FrRb2Ag3Sb2 (francium rubidium silver antimonide) (R-3m), neutral Ar interstitial, 32-site supercell, all Δμ = 0 relative to the elemental phases
functional: r2SCAN+D4
formation energy E_f: 2.1 eV

ScZrRh2 intermetallic (P4/mmm)
functional: DFT (r2SCAN)
mean density of states in a window of roughly ±0.4 eV centred on EF: 0.710 states/eV per atom

In2Ga4As3Sb3 (P31m), (10-10) surface, 19.1 Å film
functional: HISS+SOC
electron affinity χ: 4.0 eV

RuIr3Si2 (ruthenium iridium silicide) (Pmc21), Au-for-Ir substitution (next to 6 Ir, 2 Ru and 5 Si), 1-in-12 replacement
functional: hybrid DFT (HSE06)
mean density of states in a window of roughly ±0.4 eV centred on EF: 0.281 states/eV per atom

CaLaCo4Ge4 (calcium lanthanum cobalt germanide) (P4/mmm), (101) face, 14.8-Å-thick slab
functional: DFT (LDA)
mean density of states in a window of roughly ±0.2 eV centred on EF: 0.652 states/eV per atom

CaTiN2 (Pmmn), (100) surface, 9.0 Å film
functional: HISS
ionisation energy: 4.5 eV

Cu2ZnSnS4 (I-4), Ti substituting for Zn, 1 in 5
functional: BLYP
remark: doubtful
theoretical maximum gap around the Fermi energy: 0.247 eV

NbCo2Ga (Fm-3m), (110) surface, 4.2 Å film
functional: DFT (r2SCAN)
remark: doubtful
work function Φ: 4.5 eV

Y2Ge3 (yttrium germanide) (Immm)
functional: DFT (PBEsol)
mean density of states in a window of roughly ±0.4 eV centred on EF: 0.369 states/eV per atom

Sr2Pd2Bi3 intermetallic (C2/m), (100) face, 5.3-Å-thick slab
functional: WC
remark: doubtful
work function Φ: 2.4 eV

ordered Hf0.75Ti0.25C (Cmce)
functional: PET-OMat-S (machine-learned potential)
formation energy from the elements: -0.4 eV atom⁻¹

Ba4RhO6 (barium rhodium oxide) (I4/mmm), Sr-for-Ba substitution (6-fold site), 1-in-12 replacement
functional: DFT (PBEsol)
mean density of states in a window of roughly ±0.4 eV centred on EF: 0.351 states/eV per atom

ordered Sn0.5Ge0.5Si2N4 (Pm)
functional: DFT (PBEsol)
average electronic part of the relative permittivity: 4.742
orientationally averaged refractive index in the long-wavelength limit: 2.178

Pb3Cd3S5Se (P1), neutral vacancy on the S sublattice (site 4 of 5), 24-site supercell, all Δμ = 0 relative to the elemental phases
functional: DFT (PBEsol)
formation energy E_f: 2.1 eV

Cs2SnHgBr6 (R-3), (11-20) surface, 12.0 Å film
functional: hybrid DFT (HSE06)
γ_surf: 0.0 J/m^2

HfNb5B4 (hafnium niobium boride) (P4/m)
functional: SCAN
mean density of states in a window of roughly ±0.4 eV centred on EF: 0.396 states/eV per atom

TaPdNiTe3, neutral Ta vacancy in a sheet, 36-atom cell
functional: hybrid DFT (HSE06)
mean density of states in a window of roughly ±0.4 eV centred on EF: 0.364 states/eV per atom

NbRuNiAl intermetallic (F-43m), (110) face, 10.7-Å-thick slab
functional: PET-OMat-S (machine-learned potential)
γ_surf: 1.8 J/m^2

TiTaGe (titanium tantalum germanide) (I4/mmm)
functional: DFT (r2SCAN)
lattice parameter a: 3.796 Å
unit-cell parameter c: 14.18 Å
ρ: 9.796 g/cc
average distance from each atom to its closest neighbor: 2.637 Å
closest atom–atom distance: 2.613 Å

Ga4Al2PAs5 (R3), Ge-for-P substitution, 1-in-4 replacement
functional: DFT (r2SCAN)
lattice parameter a: 6.891 Å
unit-cell parameter c: 19.68 Å
average distance from the impurity site to the 4 nearest atoms: 2.418 Å
volumetric strain based on volume per atom: 0.573 %

ordered In0.125Ga0.875P0.25As0.75 (Cm), Bi-for-As substitution (site 3 of 6), 1-in-12 replacement
functional: optB86b-vdW
remark: doubtful: it includes the strain energy of another functional's geometry
ΔE_sub: 1.1 eV

AgTaSeS2 (Cmcm)
functional: PET-OMAD-S (machine-learned potential)
highest Γ-point phonon frequency of the simulation cell: 365.5 cm⁻¹
E_mix (ref. AgTaS3 and AgTaSe3, both Cmcm): 21.50 meV atom⁻¹

ordered In0.2Ga0.6Al0.2P0.6As0.4 (C222)
functional: DFT (r2SCAN)
formation energy from the elements: -0.5 eV atom⁻¹

Pd2Au5Ag2 intermetallic (C2/m)
functional: HISS
theoretical E_gap: 0.0 eV

In2Te3 (indium(III) telluride) (R-3c), (0001) face, 10.0-Å-thick slab
functional: DFT (PBEsol)
electron affinity χ: 5.3 eV

PtCuAl intermetallic (F-43m), (110) face, 10.2-Å-thick slab
functional: r2SCAN+SOC
γ_surf: 1.3 J/m^2

ScHfAu4, (010) film, about 9 Å thick ({100} on the underlying tetragonal axes), with Hg for the outermost Au
functional: GAM
mean density of states in a window of roughly ±0.2 eV centred on EF: 0.631 states/eV per atom

MgCdHgS3 (magnesium cadmium mercury sulfide), film, in (010) orientation,, ~8 Å thick ({100} of the parent tetragonal lattice)
functional: DFT (PBEsol)
lattice parameter a: 4.109 Å
unit cell dimension b: 17.15 Å
average distance from each atom to its closest neighbor: 2.443 Å
thickness excluding van der Waals radii: 6.552 Å

Ba2YO3F (P4/nmm), Sr substituting for Ba (5-fold site), 1 in 8
functional: DFT (PBEsol)
theoretical maximum gap around the Fermi energy: 3.367 eV
theoretical HOMO-LUMO gap: 3.367 eV

Zr5AlSn2 intermetallic (C2/c), neutral Zr antisite on the Al site, periodic cell with 32 atoms
functional: hybrid DFT (HSE06)
mean density of states in a window of roughly ±0.4 eV centred on EF: 0.761 states/eV per atom

Al5P2Sb3 (I-4m2), (100) surface, 8.3 Å film
functional: hybrid DFT (HSE06)
electron affinity χ: 4.0 eV

Nb8Pd intermetallic (Fmmm)
functional: hybrid DFT (HSE06)
theoretical E_gap: 0.0 eV